First-principles data

Formula & Symmetry & Functional & Remark & Highest optical phonon frequency at Γ [1/cm] \\
\hline
intermetallic Ba$_2$SrIn & P4/mmm, tetragonal & rev-vdW-DF2 & without LO-TO splitting & 93 \\